compound & case & functional & remark & result \\
\hline
Hf$_{0.5}$Zr$_{0.5}$O$_2$ (polar orthorhombic Pca2₁) doped with Y on 12.5% of the cation sublattice and charge-balanced by vacancies on 3.12% of O sites & biaxially strained (-2%) (001) film, one Hf$_{14}$Zr$_{14}$Y$_4$O$_{62}$ special quasi-random supercell, monodomain state, direction 1 the long axis and direction 3 the polar axis, with P measured from fluorite & r2SCAN & not checked against measurements & piezoelectric constant e33 -0.08 C/m²; piezoelectric constant e31 0.37 C/m²; piezoelectric constant e32 -1.29 C/m²; piezoelectric constant e15 0.36 C/m²; piezoelectric constant e24 0.86 C/m² \\
Gd,Nb-codoped polar orthorhombic HfO$_2$ (Pca2₁) with 12.5% Gd and 12.5% Nb on the cation sites & unstressed, one Hf$_{24}$Gd$_4$Nb$_4$O$_{64}$ special quasi-random structure, single-domain, long axis labelled 1, positive 3 along the polarization relative to the fluorite parent phase & r2SCAN & not checked against measurements & piezoelectric constant e33 -1.80 C/m²; piezoelectric constant e31 -2.70 C/m²; piezoelectric constant e32 -1.91 C/m²; piezoelectric constant e15 -0.42 C/m²; piezoelectric constant e24 0.78 C/m² \\
polar orthorhombic (Pca21) HfO2 with Mg on 6.25% of the cation sites and Ta on 12.5% of the cation sites & stress-free, one quasi-random Hf26Ta4Mg2O64 cell, single domain, axis 1 the long one and 3 along the polarization as counted from fluorite & PBEsol & not checked against measurements & piezoelectric constant e33 -1.39 C/m²; piezoelectric constant e31 -1.95 C/m²; piezoelectric constant e32 -1.49 C/m²; piezoelectric constant e15 -0.26 C/m²; piezoelectric constant e24 0.65 C/m² \\
AlN (wurtzite), Y content 16.7% of cation sites & zero stress, single Al$_{40}$Y$_8$N$_{48}$ SQS, monodomain state & PBEsol & not checked against measurements & piezoelectric constant e33 1.91 C/m²; piezoelectric constant e31 -0.77 C/m²; piezoelectric constant e15 -0.41 C/m²; piezoelectric constant e31,f of a clamped film -1.62 C/m² \\
wurtzite AlN with Mg on 16.7% of the cation sites and Ta on 8.33% of the cation sites & stress-free, one quasi-random Al36Mg8Ta4N48 cell, single domain & r2SCAN & not checked against measurements & piezoelectric constant e33 1.75 C/m²; piezoelectric constant e31 -0.55 C/m²; piezoelectric constant e15 -0.26 C/m²; piezoelectric constant e31,f of a clamped film -1.22 C/m² \\
wurtzite GaN with Mg on 16.7% of the cation sites and Zr on 16.7% of the cation sites & (0001) film at -2% biaxial strain, one quasi-random Ga32Mg8Zr8N48 cell, single domain & LDA & not checked against measurements & piezoelectric constant e33 1.37 C/m²; piezoelectric constant e31 -0.65 C/m²; piezoelectric constant e15 -0.45 C/m²; piezoelectric constant e31,f of a clamped film -1.24 C/m² \\
Al$_{0.67}$Sc$_{0.33}$N (wurtzite), Lu content 16.7% of cation sites & zero stress, single Al$_{24}$Sc$_{16}$Lu$_8$N$_{48}$ SQS, monodomain state & LDA & not checked against measurements & piezoelectric constant e33 3.78 C/m²; piezoelectric constant e31 -0.97 C/m²; piezoelectric constant e15 -0.16 C/m²; piezoelectric constant e31,f of a clamped film -4.95 C/m² \\
Mg and Ti co-doped wurtzite AlN (16.7% and 16.7% of cation sites, respectively) & zero stress, single Al$_{32}$Mg$_8$Ti$_8$N$_{48}$ SQS, monodomain state & HSE06 & not checked against measurements & piezoelectric constant e33 1.86 C/m²; piezoelectric constant e31 -0.57 C/m²; piezoelectric constant e15 -0.22 C/m²; piezoelectric constant e31,f of a clamped film -1.43 C/m² \\
selenium-substituted ZnO in the wurtzite structure at an anion-site concentration of 4.17% & no external stress, supercell composition Zn$_{48}$O$_{46}$Se$_2$, one polar domain & HSE06 & not checked against measurements & piezoelectric constant e33 1.13 C/m²; piezoelectric constant e31 -0.52 C/m²; piezoelectric constant e15 -0.42 C/m²; piezoelectric constant e31,f of a clamped film -1.04 C/m² \\
w-AlN with Mg at 6.25% of the metal sites and charge-balancing vacancies at 2.08% of the N sites & zero stress, single Al$_{45}$Mg$_3$N$_{47}$ SQS, monodomain state & r²SCAN+rVV10 & not checked against measurements & piezoelectric constant e33 1.63 C/m²; piezoelectric constant e31 -0.57 C/m²; piezoelectric constant e15 -0.33 C/m²; piezoelectric constant e31,f of a clamped film -1.08 C/m² \\
oxygen-deficient ferroelectric o-phase HfO$_2$ (Pca2_1), uncompensated, O-site vacancy fraction 1.56% & zero external stress, Hf$_{32}$O$_{63}$ periodic cell, one domain, index 1 for the long axis and 3 for the polar axis, pointing along P relative to fluorite & HSE06 & not checked against measurements & piezoelectric constant e33 -1.39 C/m²; piezoelectric constant e31 -1.75 C/m²; piezoelectric constant e32 -1.38 C/m²; piezoelectric constant e15 -0.28 C/m²; piezoelectric constant e24 0.54 C/m² \\
polar o-HfO$_2$ with 6.25% of the cations replaced by Si & biaxially strained (0%) (001) film, one Hf$_{30}$Si$_2$O$_{64}$ special quasi-random supercell, monodomain state, direction 1 the long axis and direction 3 the polar axis, with P measured from fluorite & r2SCAN & not checked against measurements & piezoelectric constant e33 -2.05 C/m²; piezoelectric constant e31 -2.97 C/m²; piezoelectric constant e32 -1.61 C/m²; piezoelectric constant e15 -0.71 C/m²; piezoelectric constant e24 0.60 C/m² \\
orthorhombic Pca2₁ ZrO$_2$ with Si on 6.25% of cation sites, the dopants ordered in consecutive neighbouring cation planes perpendicular to the polar phase's b axis & zero external stress, Zr$_{30}$Si$_2$O$_{64}$ periodic cell, one domain, index 1 for the long axis and 3 for the polar axis, pointing along P relative to fluorite & PBEsol & not checked against measurements & piezoelectric constant e33 -2.09 C/m²; piezoelectric constant e31 -1.67 C/m²; piezoelectric constant e32 -1.77 C/m²; piezoelectric constant e15 -0.23 C/m²; piezoelectric constant e24 0.93 C/m² \\
wurtzite Al0.67Sc0.33N with La on 8.33% of the cation sites & (0001) film at -2% biaxial strain, one quasi-random Al28Sc16La4N48 cell, single domain & PBEsol & not checked against measurements & piezoelectric constant e33 2.07 C/m²; piezoelectric constant e31 -0.67 C/m²; piezoelectric constant e15 -0.61 C/m²; piezoelectric constant e31,f of a clamped film -1.77 C/m² \\
polar orthorhombic (Pca21) Hf0.5Zr0.5O2 with S on 3.12% of the anion sites & unstressed, one Hf$_{16}$Zr$_{16}$O$_{62}$S$_2$ special quasi-random structure, single-domain, long axis labelled 1, positive 3 along the polarization relative to the fluorite parent phase & LDA & not checked against measurements & piezoelectric constant e33 -1.66 C/m²; piezoelectric constant e31 -1.08 C/m²; piezoelectric constant e32 -1.50 C/m²; piezoelectric constant e15 -0.16 C/m²; piezoelectric constant e24 0.72 C/m² \\
Hf$_{0.5}$Zr$_{0.5}$O$_2$ (polar orthorhombic Pca2₁) doped with Gd on 6.25% of the cation sublattice and charge-balanced by vacancies on 1.56% of O sites & biaxially strained (0%) (001) film, one Hf$_{15}$Zr$_{15}$Gd$_2$O$_{63}$ special quasi-random supercell, monodomain state, direction 1 the long axis and direction 3 the polar axis, with P measured from fluorite & PBEsol & not checked against measurements & piezoelectric constant e33 -1.39 C/m²; piezoelectric constant e31 -1.28 C/m²; piezoelectric constant e32 -1.53 C/m²; piezoelectric constant e15 -0.20 C/m²; piezoelectric constant e24 0.69 C/m² \\
polar o-ZrO$_2$ with 18.8% of the cations replaced by Sn & unstressed, one Zr$_{26}$Sn$_6$O$_{64}$ special quasi-random structure, single-domain, long axis labelled 1, positive 3 along the polarization relative to the fluorite parent phase & r²SCAN+rVV10 & not checked against measurements & piezoelectric constant e33 -2.83 C/m²; piezoelectric constant e31 -3.97 C/m²; piezoelectric constant e32 -2.60 C/m²; piezoelectric constant e15 -0.57 C/m²; piezoelectric constant e24 0.38 C/m² \\
cation-deficient wurtzite Al$_{0.67}$Sc$_{0.33}$N with 4.17% of cation sites vacant to compensate O on 12.5% of anion sites & zero stress, single Al$_{30}$Sc$_{16}$N$_{42}$O$_6$ SQS, monodomain state & PBEsol & not checked against measurements & piezoelectric constant e33 2.58 C/m²; piezoelectric constant e31 -0.64 C/m²; piezoelectric constant e15 -0.22 C/m²; piezoelectric constant e31,f of a clamped film -2.43 C/m² \\
Li and Nb co-doped wurtzite GaN (4.17% and 4.17% of cation sites, respectively) & zero stress, single Ga$_{44}$Li$_2$Nb$_2$N$_{48}$ SQS, monodomain state & PBEsol & not checked against measurements & piezoelectric constant e33 0.84 C/m²; piezoelectric constant e31 -0.40 C/m²; piezoelectric constant e15 -0.26 C/m²; piezoelectric constant e31,f of a clamped film -0.64 C/m² \\
ZrO$_2$ (polar orthorhombic Pca2₁) doped with Ca on 3.12% of the cation sublattice and charge-balanced by vacancies on 1.56% of O sites & biaxially strained (+2%) (001) film, one Zr$_{31}$CaO$_{63}$ special quasi-random supercell, monodomain state, direction 1 the long axis and direction 3 the polar axis, with P measured from fluorite & r²SCAN+rVV10 & not checked against measurements & piezoelectric constant e33 -2.09 C/m²; piezoelectric constant e31 -2.71 C/m²; piezoelectric constant e32 -2.15 C/m²; piezoelectric constant e15 -0.50 C/m²; piezoelectric constant e24 0.53 C/m² \\
polar o-ZrO$_2$ with 12.5% of the cations replaced by Te & unstressed, one Zr$_{28}$Te$_4$O$_{64}$ special quasi-random structure, single-domain, long axis labelled 1, positive 3 along the polarization relative to the fluorite parent phase & LDA & not checked against measurements & piezoelectric constant e33 -1.10 C/m²; piezoelectric constant e31 -1.26 C/m²; piezoelectric constant e32 -1.27 C/m²; piezoelectric constant e15 -0.32 C/m²; piezoelectric constant e24 0.67 C/m² \\
polar orthorhombic (Pca21) ZrO2 with Lu on 12.5% of the cation sites and compensating vacancies on 3.12% of the O sites & stress-free, one quasi-random Zr28Lu4O62 cell, single domain, axis 1 the long one and 3 along the polarization as counted from fluorite & r²SCAN+rVV10 & not checked against measurements; functionals disagree widely & piezoelectric constant e33 -0.43 C/m² \\
Si,C-codoped wurtzite AlN with 4.17% of the cation sites occupied by Si and 4.17% of the anion sites by C & zero stress, single Al$_{46}$Si$_2$C$_2$N$_{46}$ SQS, monodomain state & LDA & not checked against measurements & piezoelectric constant e33 1.66 C/m²; piezoelectric constant e31 -0.66 C/m²; piezoelectric constant e15 -0.35 C/m²; piezoelectric constant e31,f of a clamped film -1.16 C/m² \\
wurtzite AlN with Zn on 8.33% of the cation sites and Ti on 8.33% of the cation sites & (0001) film at -3% biaxial strain, one quasi-random Al40Zn4Ti4N48 cell, single domain & r2SCAN & not checked against measurements & piezoelectric constant e33 1.04 C/m²; piezoelectric constant e31 -0.74 C/m²; piezoelectric constant e15 -0.46 C/m²; piezoelectric constant e31,f of a clamped film -1.05 C/m² \\